Simulation summary

optB88-vdW//r2SCAN+rVV10 predicts that the reaction O-H* + MoO2Cl2 → O-MoO2Cl* + HCl at a full inhibitor layer of benzotriazole (bound by benzotriazole + OH* → C6H4N3* + H2O; 2.1 per nm²) on a-SiO₂ slab with 4.1 surface OH per nm² (1.45 nm² of surface per supercell) (remark: not checked against measurements; one patch of a glass that a learned potential made; the slab has a lower form) has an apparent barrier (transition state vs. separated reactants) of 0.21 eV, an energy barrier with respect to the adsorbed state of 1.35 eV, a reaction energy from the separated reactants to the adsorbed products of -0.18 eV and an energy of the separated products relative to the separated reactants of 0.30 eV.